DFT results

1. rutile MgF2 [P42/mnm], Bi on Mg's site: DD-RSH-CAM distance from the Bi atom to its nearest neighbour, F (charge 0) 2.25 Å, displacement of the Bi atom from the lattice site (charge 0) 0.00 Å, distance from the Bi atom to its nearest neighbour, F (charge -1) 2.26 Å, displacement of the Bi atom from the lattice site (charge -1) 0.03 Å, distance from the Bi atom to its nearest neighbour, F (charge -2) 2.25 Å, displacement of the Bi atom from the lattice site (charge -2) 0.92 Å